{"compound": "α-AlF3(01-12) at its fivefold site", "system": "reaction Al* + 3 F* + 3 CH3COOH(g) → Al vacancy + Al(CH3COO)3(g) + 3 HF(g) at a top Al atom (originally bonded to 5 F), 1.92 nm² cell", "method": "r2SCAN+rVV10", "remark": "this method missed its lab check on which materials etch", "overall reaction energy per atom removed [eV]": 5.25}
{"compound": "fluorinated α-Al2O3 (0001) surface with an F coverage of 10.2 nm⁻²", "system": "reaction Al* + 3 F* + PEt3(g) → Al vacancy + AlF3(PEt3)(g) at a top Al atom (originally bonded to 3 F and 3 O), rebuilt surface, 1.37 nm² simulation cell", "method": "ωB97M-V//r2SCAN+rVV10", "remark": "not checked against measurements; the surface has many rebuilt forms, and lower ones may exist", "overall reaction energy per atom removed [eV]": 3.01}
{"compound": "MnCl2 bulk", "space_group": "R-3m", "system": "etch reaction MnCl2(s) + PEt3(g) → MnCl2(PEt3)(g)", "method": "r2SCAN+rVV10", "overall reaction energy per atom removed [eV]": 1.02}
{"compound": "CoO bulk", "space_group": "Fm-3m", "system": "etch reaction CoO(s) + 2 HCl(g) + 2 CO(g) → CoCl2(CO)2(g) + H2O(g)", "method": "rev-vdW-DF2//r2SCAN+rVV10", "remark": "only r2SCAN+rVV10 has a lab check's verdict; another spin state is close in energy", "overall reaction energy per atom removed [eV]": -1.88}
{"compound": "(001) SnF4", "system": "reaction Sn* + 4 F* + 4 H2(g) → Sn vacancy + SnH4(g) + 4 HF(g) at a top Sn atom (originally bonded to 6 F), 1.65 nm^2 surface supercell", "method": "r2SCAN+rVV10", "remark": "this method missed its lab check on which materials etch", "overall reaction energy per atom removed [eV]": 6.12}
{"compound": "HfF4(100) with one added HfF4 unit", "system": "reaction Hf* + 4 F* + 2 HCOOH(g) → HfF2(HCOO)2(g) + 2 HF(g) at the added Hf atom (originally bonded to 6 F), 1.52 nm² cell", "method": "r2SCAN+rVV10", "remark": "this method missed its lab check on which materials etch", "overall reaction energy per atom removed [eV]": 2.41}
{"compound": "β-ZrF4(100) carrying one extra ZrF4 formula unit", "system": "reaction Zr* + 4 F* + SiH4(g) → ZrHF3(g) + SiH3F(g) at the added Zr atom (originally bonded to 6 F), 1.54 nm^2 surface supercell", "method": "RPBE//r2SCAN+rVV10", "remark": "r2SCAN+rVV10 missed its lab check on which materials etch", "overall reaction energy per atom removed [eV]": 0.93}
{"compound": "GaF3(01-12) with a single extra GaF3 formula unit", "system": "reaction Ga* + 3 F* + SiBr4(g) → GaF2Br(g) + SiFBr3(g) at the added Ga atom (originally bonded to 6 F), 2.01 nm^2 surface supercell", "method": "HSE06-D3(BJ)//r2SCAN+rVV10", "remark": "r2SCAN+rVV10 missed its lab check on which materials etch", "overall reaction energy per atom removed [eV]": 1.45}